DFT results

Crystal; Symmetry; System; Theory; Remark; Result
rhombohedral FeRu2In; R-3m; -; HSE06; -; formation energy per atom -0.04 eV atom⁻¹
L12 Fe3Pt; -; biaxial ε∥ = -3%, (111) plane; PBEsol; -; frequency of the lowest Γ-point optical mode (negative values denote imaginary frequencies) 154.3 1/cm
Pt6InGe; P4/mmm; -; r2SCAN; -; "density ρ 18.00 g/cm^3; average nearest-neighbor distance ⟨dNN⟩ 2.775 Å; lattice constant a 3.973 Å; cell length c 7.938 Å; average distance from the Ge site to its 12 nearest neighbors 2.779 Å"
trigonal TaWN; P31m; -; r2SCAN; -; average volume per atom 12.8 A^3/atom
PbGe2; P-3m1; -; PET-MAD-S 1.6 (machine-learned potential); -; compression modulus 48 GPa
monoclinic Rb2MoO2S2; C2/c; -; SevenNet-l3i5 (machine-learned potential); without LO-TO splitting; highest Γ-point phonon frequency 831 1/cm
cubic MgSnF6; Fm-3m; 4 GPa; HSE06+BSE; -; "ground-state direct-exciton binding energy 2.601 eV; energy of the first bright exciton 6.020 eV; BSE refractive index at 589 nm 1.429"
MgTiTeO6; P312; -; HSE06; -; frequency of the lowest Γ-point optical mode (negative values denote imaginary frequencies) 95.03 1/cm
monoclinic P2Te3; C2/m; -; LDA; doubtful: the gap is so narrow that the bands may be inverted; electron effective mass 0.11 m₀
hexagonal Cu3Sn; P6_3/mmc; biaxial ε∥ = -2%, (0001) plane; PET-OMAD-S (machine-learned potential); -; "elastic strain energy 4.993 meV atom⁻¹; mean in-plane stress σ∥ (positive = tensile) -3.104 GPa"
cubic Ca2AlVO6; Fm-3m; -; AM05; -; harmonic mean of the directional hole effective masses 1.049 m₀
orthorhombic NaLi2Se3S6; Imm2; -; MACE-MPA-0 (machine-learned potential); doubtful: it relaxed to a cell whose proportions differ from the given one's by over 8%; formation energy per atom -0.37 eV atom⁻¹
tetragonal Hf2CrIn; P4/mmm; -; r2SCAN+rVV10; -; formation energy per atom -0.07 eV atom⁻¹
TaNb2AsSb2; Imm2; -; HSE06; -; theoretical electronic band gap 0.00 eV
triclinic ZnCdSn2P3Sb; P1; -; r2SCAN; -; formation energy per atom -0.16 eV atom⁻¹
tetragonal HfNb2Mo; P4/mmm; -; PET-OMAD-S (machine-learned potential); without LO-TO splitting; highest Γ-point phonon frequency 212 1/cm